| crystal | space group | system | method | remark | formation energy [eV] |
|---|---|---|---|---|---|
| KNaSn2Cl6 | R3 | neutral K antisite on the Sn site (6-fold site), supercell size: 30 atoms, reference: pure elements | PBEsol | - | -1.43 |
| Ti3Cu4Ge2 | P31m | neutral Ge-on-Cu antisite (12-fold site), 27-atom cell, from the pure elements | LDA | doubtful: it includes the strain energy of another functional's geometry | 0.10 |
| InAlBSb3 | Imm2 | neutral missing Al atom, supercell size: 30 atoms, reference: pure elements | r2SCAN | - | 1.70 |
| Cd7S4Se3 | R3m | neutral missing Se atom (site 3 of 3), supercell size: 42 atoms, reference: pure elements | HSE06 | doubtful: it includes the strain energy of another functional's geometry | 2.67 |
| YTi2Fe9 | R-3m | neutral missing Fe atom (12-fold site), supercell size: 36 atoms, reference: pure elements | PET-OMat-S (machine-learned potential) | doubtful: a label or description may not fit the structure that was computed | 1.27 |
| BaCuCrAs2 | I-4m2 | neutral Cr-on-As antisite, 25-atom cell, from the pure elements | r2SCAN | - | 4.00 |
| Sr2PdNi3Sn4 | P-4m2 | neutral Sn interstitial, 30-atom cell, from the pure elements | HSE06 | doubtful: it includes the strain energy of another functional's geometry | 1.46 |
| Nb3Pd2 | I4/mmm | neutral B interstitial defect, 25-atom supercell, Pd-rich conditions | PBEsol | - | 0.63 |